First-principles data

| Crystal | Symmetry | System | Method | Surface energy [J/m²] |
|---|---|---|---|---|
| strontium dihydride | Fm-3m | (110)-oriented surface | DFT-r2SCAN | 0.48 |
| cubic boron nitride | - | (110)-oriented surface | DFT-r2SCAN | 2.98 |
| tantalum ruthenium carbide TaRu3C | Pm-3m | (310)-oriented surface | DFT-PBEsol | 2.38 |
| AlNb12Ge2Sb | Fm-3 | (100)-oriented surface | DFT-PBEsol | 2.28 |
| CaPd2Si2 | I4/mmm | (112) surface | DFT-r2SCAN | 1.16 |
| La-Mg-Ag-Cd compound La3Mg2Ag3Cd | Amm2 | (001)-oriented surface | DFT-r2SCAN | 0.89 |
| Pr-Pd-Al compound PrPd2Al3 | P6/mmm | (10-10)-oriented surface | DFT-r2SCAN | 1.39 |
| Hg-Cd compound Hg2Cd | I4/mmm | (211)-oriented surface | DFT-r2SCAN | 0.39 |
| palladium(II) oxide chloride | I41/amd | (112)-oriented surface | r2SCAN+rVV10 | 0.73 |
| tungsten nickel phosphide WNiP2 | P63/mmc | (10-14)-oriented surface, spin-unpolarized | DFT-r2SCAN | 1.63 |
| niobium nickel boride NbNiB2 | Pnma | (210)-oriented surface, spin-unpolarized | DFT-r2SCAN | 2.78 |
| praseodymium nickel silicide PrNi2Si2 | I4/mmm | (103)-oriented surface, spin-unpolarized | DFT-r2SCAN | 1.39 |
| tantalum nickel boride TaNiB2 | Pnma | (210)-oriented surface, spin-unpolarized | DFT-r2SCAN | 2.83 |
| beryllium dihydride | I-42d | (100)-oriented surface | DFT-r2SCAN | 0.40 |
| beryllium telluride | P63mc | (10-10)-oriented surface | DFT-r2SCAN | 0.50 |